First-principles data

compound & space group & functional & remark & result \\
\hline
Pt$_8$NiAu & P4/m, No. 83 & DFT (LDA) & doubtful & magnetic moment 0.1 μ_B/atom \\
ZrHf2CuN & P4/mmm & PET-OMAD-S (machine-learned potential) & - & heat of formation -0.7 eV atom⁻¹ \\